formula  symmetry  functional  result
Ca₂Cu₅Au₅  Pmmm, #47  r²SCAN  mean Ca Bader volume 13.7 Å³; mean Cu Bader volume 14.8 Å³; mean Au Bader volume 21.9 Å³
AuIn₂Ga  R3m, #160  r²SCAN  mean Au Bader volume 26.4 Å³; mean In Bader volume 22.3 Å³; mean Ga Bader volume 22.6 Å³
ScCuIn₂  Cmcm, #63  r²SCAN  mean Sc Bader volume 13.2 Å³; mean Cu Bader volume 17.7 Å³; mean In Bader volume 24.0 Å³
Na3Ce3GeS8  R-3m  r2SCAN+rVV10  mean Na Bader volume 9.4 Å³; mean Ce Bader volume 19.0 Å³; mean Ge Bader volume 16.4 Å³; mean S Bader volume 32.7 Å³
Rb₂NaPuBr₅  Cmc2₁, #36  r2SCAN+U  mean Rb Bader volume 29.6 Å³; mean Na Bader volume 10.4 Å³; mean Pu Bader volume 25.9 Å³; mean Br Bader volume 45.0 Å³
Ag2HgGeTe4  I-4  r2SCAN+rVV10  mean Ag Bader volume 25.4 Å³; mean Hg Bader volume 29.3 Å³; mean Ge Bader volume 21.1 Å³; mean Te Bader volume 38.1 Å³
Y₅CSe₄  I4/m, #87  r²SCAN  mean Y Bader volume 15.7 Å³; mean C Bader volume 23.2 Å³; mean Se Bader volume 31.1 Å³
Ca₃YZr₂N₆  C2/m, #12  r²SCAN  mean Ca Bader volume 11.8 Å³; mean Y Bader volume 12.6 Å³; mean Zr Bader volume 11.1 Å³; mean N Bader volume 15.9 Å³
Hf2ZrGa  P4/mmm  r²SCAN  mean Hf Bader volume 19.4 Å³; mean Zr Bader volume 18.0 Å³; mean Ga Bader volume 23.4 Å³
NbRh₆Pt₂  C2/m, #12  r²SCAN  mean Nb Bader volume 11.6 Å³; mean Rh Bader volume 14.2 Å³; mean Pt Bader volume 16.4 Å³
La11Cu4Al9  Cmmm  r²SCAN  mean La Bader volume 24.7 Å³; mean Cu Bader volume 21.5 Å³; mean Al Bader volume 27.9 Å³
Y₂TiSi₂  P4/mbm, #127  r²SCAN  mean Y Bader volume 16.4 Å³; mean Ti Bader volume 19.1 Å³; mean Si Bader volume 27.2 Å³
CoNi2ZnN  P4/mmm  r²SCAN  mean Co Bader volume 10.5 Å³; mean Ni Bader volume 10.7 Å³; mean Zn Bader volume 12.3 Å³; mean N Bader volume 7.7 Å³
RaGaAtO₆  P312, #149  r²SCAN  mean Ra Bader volume 30.3 Å³; mean Ga Bader volume 7.2 Å³; mean At Bader volume 11.6 Å³; mean O Bader volume 16.1 Å³
AuSnSe₂  R-3m, #166  r²SCAN  mean Au Bader volume 21.6 Å³; mean Sn Bader volume 20.7 Å³; mean Se Bader volume 24.4 Å³
Ra₂FeTaO₆  Fm-3m, #225  r2SCAN+U  mean Ra Bader volume 23.1 Å³; mean Fe Bader volume 8.1 Å³; mean Ta Bader volume 9.0 Å³; mean O Bader volume 12.6 Å³
InTi₄Te₈  R-3m, #166  r2SCAN+rVV10  mean In Bader volume 23.9 Å³; mean Ti Bader volume 11.2 Å³; mean Te Bader volume 39.5 Å³
La₂AuS₄  P2₁/c, #14  r²SCAN  mean La Bader volume 20.6 Å³; mean Au Bader volume 22.7 Å³; mean S Bader volume 24.6 Å³
Ca2MnSe3  Pnma  r²SCAN  mean Ca Bader volume 14.5 Å³; mean Mn Bader volume 13.8 Å³; mean Se Bader volume 35.2 Å³
Na4LiIO6  C2/m  r²SCAN  mean Na Bader volume 7.9 Å³; mean Li Bader volume 3.5 Å³; mean I Bader volume 8.6 Å³; mean O Bader volume 16.0 Å³
Ca₃Ni₂Al₇  R-3m, #166  r²SCAN  mean Ca Bader volume 14.2 Å³; mean Ni Bader volume 25.7 Å³; mean Al Bader volume 18.5 Å³
TaMoGaC  P-6m2  r²SCAN  mean Ta Bader volume 13.6 Å³; mean Mo Bader volume 13.9 Å³; mean Ga Bader volume 17.6 Å³; mean C Bader volume 10.0 Å³
Sc₃MgCo₈  R3m, #160  r²SCAN  mean Sc Bader volume 10.7 Å³; mean Mg Bader volume 5.6 Å³; mean Co Bader volume 15.7 Å³
CoAlPaO₆  P312, #149  r2SCAN+U  mean Co Bader volume 6.5 Å³; mean Al Bader volume 3.1 Å³; mean Pa Bader volume 15.5 Å³; mean O Bader volume 12.0 Å³
SrIn(PO₄)₂  C2/m, #12  r²SCAN  mean Sr Bader volume 17.7 Å³; mean In Bader volume 11.2 Å³; mean P Bader volume 2.8 Å³; mean O Bader volume 16.1 Å³
Li₂RhCl₆  P2₁/c, #14  r²SCAN  mean Li Bader volume 4.0 Å³; mean Rh Bader volume 12.6 Å³; mean Cl Bader volume 29.1 Å³
TiTa₂C₂  C2/c, #15  r²SCAN  mean Ti Bader volume 9.5 Å³; mean Ta Bader volume 15.0 Å³; mean C Bader volume 11.9 Å³
C₁₂H₁₃Fe₂NO₆S₂  P-1, #2  r2SCAN+rVV10  mean N Bader volume 10.3 Å³; mean H Bader volume 6.9 Å³; mean Fe Bader volume 9.5 Å³; mean C Bader volume 9.2 Å³; mean O Bader volume 20.0 Å³; mean S Bader volume 22.3 Å³
nickel stannate  R3c, #161  r2SCAN+U  mean Ni Bader volume 9.0 Å³; mean Sn Bader volume 10.1 Å³; mean O Bader volume 12.0 Å³
K2Ag4Se3  C2/m  r²SCAN  mean K Bader volume 21.7 Å³; mean Ag Bader volume 20.4 Å³; mean Se Bader volume 33.6 Å³
Zr₅O₂N₅  Cm, #8  r²SCAN  mean Zr Bader volume 10.7 Å³; mean O Bader volume 12.2 Å³; mean N Bader volume 13.2 Å³
Ti₆Al₇  R-3m, #166  r²SCAN  mean Ti Bader volume 14.0 Å³; mean Al Bader volume 17.8 Å³